orthorhombic Hf₀.₅Zr₀.₅O₂(100) film on an amorphous SiO₂ substrate, Zr atom (bonded to 6 O at 2.10 to 2.30 Å and 1 Cl at 2.42 Å; bonded to the added Cl; 1.7 Å into the orthorhombic Hf0.5Zr0.5O2 from the interface) at an O vacancy with added Cl (charge 0; spin moment 1 μB; 0.6 Å into the orthorhombic Hf0.5Zr0.5O2 from the interface) in a stack; PBEsol ΔSCF on HSE06 geometries (remark: atoms' shifts narrowly missed their lab check; one small model of the interface; the alloy is an ordered stand-in; the mean of any spin-split line); chemical shift of the Zr 3d line relative to its mean in defect-free orthorhombic Hf₀.₅Zr₀.₅O₂: -1.39 eV